3C-gallium monophosphide, gallium monovacancy, charge -1, spin 1, about C3v symmetry, nucleus: P with 4 Ga at 2.36 to 2.39 Å, 3.91 Å from the atom with the most spin, mean of 6 alike; HSE (remark: the isotropic part lacks core polarization); isotropic ³¹P hyperfine coupling a: 15.5 MHz; axial ³¹P hyperfine coupling b (A∥ = a + 2b): 8.00 MHz
zinc-blende InP [F-43m], interstitial P, charge 0, spin 1/2, about Cs symmetry, nucleus: P with 1 P at 2.13 Å and 3 In at 2.45 to 2.94 Å, part of the defect and with the most spin; r2SCAN on HSE06 geometries (remark: the isotropic part lacks core polarization); isotropic ³¹P hyperfine coupling a: 107 MHz; axial ³¹P hyperfine coupling b (A∥ = a + 2b): 187 MHz
β-trisilicon tetranitride, carbon–phosphorus defect pair (C_{Si}–P_{Si}), charge 0, spin 1/2, about C1 symmetry, nucleus: P with 4 N at 1.54 to 1.69 Å, part of the defect, 3.36 Å from the atom with the most spin; PBEsol on HSE06 geometries (remark: the isotropic part lacks core polarization; in a test radical the isotropic part was over 25% off the all-electron value); isotropic ³¹P hyperfine coupling a: 9.76 MHz; axial ³¹P hyperfine coupling b (A∥ = a + 2b): -1.03 MHz